Computed values

Mo(110), with half a layer of O in threefold hollows (2×1), surface Mo atom (bonded to O and 10 Mo, and to O of the adsorbate; 1.1 Å below the adsorbate-free surface's top heavy atom) beside the adsorbed product of the step MeOH → OMe* + H* (MeOH dissociates at a bond to H), coverage 0.89 per nm² / PBEsol ΔSCF on r²SCAN+rVV10 geometries (remark: the product may have lower forms) / BE(Mo 3d5/2) relative to the Fermi edge with single-line experimental calibration: 228.20 eV / molybdenum 3d5/2 core-electron binding energy shift (ΔCEBE) from the same level in the substrate: 0.30 eV